First-principles data

Calculations on V3Co (Pm-3n) with r2SCAN yield a formation energy of -0.16 eV per atom.
Calculations on Sn2Mn3Sb (Cmcm) with r2SCAN yield a formation energy of -0.09 eV per atom.
Calculations on LiScBr4 (P2) with r2SCAN+rVV10 yield a formation energy of -1.86 eV per atom.
With r2SCAN, we obtain for Li3CsTe2 (P4/nmm) a formation energy of -1.21 eV per atom.
Calculations on CoPbBa2O6 (Fm-3m) with r2SCAN+U yield a formation energy of -1.85 eV per atom.
Calculations on NiCs4O2Cl3 (P21/m) with r2SCAN+U yield a formation energy of -1.80 eV per atom.
With r2SCAN, we obtain for Lu2PtIn8 (P4/mmm) (no spin) a formation energy of -0.46 eV per atom.
With HSE06, we obtain for AuBaCsC4 (I4mm) a formation energy of 0.20 eV per atom.